DFT results

- non-crystalline InGaZnO$_4$, Ga atom (bonded to 4 O; 3.45 Å from the defect) at an O vacancy (charge 0; the missing O was bonded to 1 In, 1 Ga and 1 Zn; nearest metals Ga at 1.8 Å, In at 2.1 Å, Zn at 2.4 Å, Ga at 2.8 Å and Ga at 3.2 Å): HSE06 on r²SCAN geometries (remark: such values missed their lab check; a learned potential made the glass; it may ionize in a larger cell) quadrupole coupling C_Q of ⁷¹Ga 18.3 MHz